Computed values

* FeCoCa2O5 (Ima2): HSE06 calculated direct gap Eg^dir 2.45 eV
* CaV2O6 (calcium metavanadate) (C2/m): r²SCAN+U ΔHf -2.69 eV/atom [lab value: formation enthalpy -2329.3 kJ/mol, or -2.6824 eV/atom (single crystal, 298 K)]
* HfPt3Ag2Se6(0001) slab (P-3m1): r²SCAN+rVV10 E_vac − EF 4.82 eV
* pyrite-type nickel diphosphide, H interstitial: r2SCAN (remark: in a cell of 12 atoms, may include the filling of a band) binding energy Eb of one inserted H atom -1.05 eV
* Zr13Lu6N20 (R-3m): r2SCAN B0 228 GPa
* Nb2Sr3O7(101) slab (I4/mmm): r²SCAN+rVV10 γ_surf 1.28 J/m^2
* Al2GaRu4CsGe (P4/nmm): r²SCAN+rVV10 B0 57 GPa
* Pt3Pd3Na2GeSi3 (Pm), He interstitial: r2SCAN (remark: in a cell of 24 atoms) binding energy Eb of one inserted He atom -0.75 eV, volume change on inserting one He atom 3.0 Å³
* Hf3NbN4 (I4/mmm), neutral N vacancy: PBEsol change in total cell magnetization due to one vacancy 0.00 μ_B
* NiGeTeO6 (P312): r²SCAN+U mass density 6.18 g/cm³, energy above the convex hull of competing phases 19 meV/atom
* Ga2Ru3Sb5 (I-43m): r²SCAN+rVV10 ΔHf -0.26 eV/atom
* chalcopyrite magnesium silicon arsenide (I-42d), H interstitial: the study of a defect in HSE06 (with r²SCAN's lattice and size correction) EC − ED (HSE06) 0.65 eV, defect acceptor ionization energy EA − EV calculated with HSE06 1.16 eV, deepest defect level from the nearest band edge (HSE06) 0.65 eV, HSE06 defect formation energy of interstitial hydrogen in the +1 charge state (Fermi level at the VBM, H2 gas reservoir) 0.70 eV
* h-magnesium monoxide: r2SCAN net magnetic moment μ 0.00 μ_B/atom
* Cd2HgSiO5 (P4/nmm): r2SCAN B0 133 GPa
* Ir2PdO6(110) slab (P4_2/mnm): r2SCAN γ_surf 1.36 J/m^2
* LiTa(BO3)2 (R-3): r2SCAN B0 70 GPa